Calculated properties

| Crystal | Symmetry | Method | Work function [eV] |
|---|---|---|---|
| (11-20)-oriented Ga2Y surface | P6/mmm | r2SCAN+rVV10 | 4.34 |